1. Ce<sub>3</sub>SrS<sub>6</sub> (space group P2<sub>1</sub>/m): r2SCAN+rVV10 N(E<sub>F</sub>) 1.07 per eV per atom
2. In<sub>6</sub>Sr<sub>2</sub>Ba (space group P6/mmm): r²SCAN N(E<sub>F</sub>) 0.56 per eV per atom